DFT results

According to r2SCAN meta-GGA, an O vacancy with added 2 H near the interface of amorphous Al2O3 on bixbyite In2O3(001) (0.0 Å into the bixbyite In2O3 from interface 1) (remark: one site in one model; the passivant doesn't stay bonded at the defect; a nearby site is lower; a lower state of another sort isn't counted; its depth differs with its charge; not checked against measurements) has a binding energy (positive if bound) relative to 2 separate atoms of interstitial H 7.3 Å into the bixbyite In2O3 (Fermi level at the VBM of bixbyite In2O3) of -1.42 eV.